## ordered Sn₀.₂₅Si₀.₇₅O₂ in #1
r²SCAN results
average electron effective mass: 0.85 m_0

## Mg₂SnSiAs₄ in #5
revTPSS results
average electron effective mass: 0.10 m_0

## Sr₂CaMoO₆ in #225, at 8 GPa
GLLB-SC results
average electron effective mass: 1.14 m_0

## AlPb₂TaO₆ in #25
PBE results
remark: doubtful
average electron effective mass: 0.44 m_0

## Pb₂BiNbO₆ in #25
PBE results
average electron effective mass: 0.58 m_0

## Sc₂TaVO₈ in #82, -3% biaxial strain in the (001) plane, other dimensions held
r²SCAN results
average electron effective mass: 3.42 m_0

## BaSrHf₂O₆ in #123, +4.5% shear strain between [001] and [110]
GLLB-SC results
remark: doubtful: the result may have an error that comes from the set-up or the analysis
average electron effective mass: 0.55 m_0

## ordered In₀.₅Al₀.₅P in #160, +1% biaxial strain in the (0001) plane
r²SCAN results
average electron effective mass: 0.39 m_0

## tetragonal tungstia in #130, +3.6% biaxial strain in the (001) plane, other dimensions held
r²SCAN results
remark: doubtful
average electron effective mass: 0.28 m_0
experiment: unstrained WO3 (P21/c): electron mass 0.9 m_e (298 K, approximate value)

## In₄Te₂SeS in #156, -4.5% biaxial strain in the (0001) plane, other dimensions held
PBE+D3(BJ) results
average electron effective mass: 0.08 m_0

## Pb2ZrHfO6 in P4/mmm
PBE results
remark: doubtful
average electron effective mass: 0.28 m_0

## Sc₂InGaO₆ in #146
PBE results
average electron effective mass: 0.43 m_0

## KNaH₂Se₂ in #6, on the lattice of KNaH2S2
revPBE results
average electron effective mass: 0.32 m_0

## MnTe (manganese monotelluride) in #36, +1.5% uniaxial strain along [010]
PBEsol results
remark: doubtful
average electron effective mass: 1.02 m_0

## kappa-aluminum(III) oxide, -1% biaxial strain in the (001) plane
PBEsol results
average electron effective mass: 0.38 m_0

## MgCdZnO₃ in #156, +2% biaxial strain in the (11-20) plane
PBE results
average electron effective mass: 0.20 m_0

## Sn₂Ge₂SSe₃ in #6, +3% biaxial strain in the (001) plane
optB88-vdW results
remark: doubtful
average electron effective mass: 0.38 m_0

## Fe₂Se₃O₉ in #176, -1.5% uniaxial strain along [0001]
r²SCAN results
remark: not the ground state
average electron effective mass: 1.86 m_0

## Pb2SnZrO6 in P4/mmm
rSCAN results
average electron effective mass: 0.30 m_0

## GaAl3O6 in R3
PBE results
average electron effective mass: 0.37 m_0

## Lu₂Te₃ (lutetium sesquitelluride) in #167
r²SCAN results
average electron effective mass: 0.50 m_0

## ZnPb₄SSe₄ in #107
rev-vdW-DF2 results
remark: doubtful: the gap is so narrow that the bands may be inverted
average electron effective mass: 0.20 m_0

## Ca₃S₂Se in #187
LDA results
average electron effective mass: 0.57 m_0

## ordered Ge₁.₅Si₁.₅N₄ in #6, -1% biaxial strain in the (100) plane
LDA results
remark: doubtful
average electron effective mass: 0.49 m_0

## KNaNiF₄ in #42, at 5 GPa
PBE results
average electron effective mass: 8.93 m_0

## Pb₃SnTi₂O₉ in #99
PBE results
average electron effective mass: 0.53 m_0

## HfZrSnO₆ in #156, at 10 GPa
r2SCAN+rVV10 results
average electron effective mass: 0.75 m_0

## Ca₂BVO₆ in #146
PBEsol results
average electron effective mass: 4.59 m_0

## SnBr2 in Pnma
vdW-DF-C09 results
average electron effective mass: 0.98 m_0

## RbPb2Cl5 in I4/mcm, at 3 GPa
PBEsol results
average electron effective mass: 0.49 m_0

## rocksalt rubidium hydride in #225, -3% biaxial strain in the (001) plane
PBE results
average electron effective mass: 0.47 m_0

## PbSrHf₂O₆ in #38
PBE results
average electron effective mass: 0.96 m_0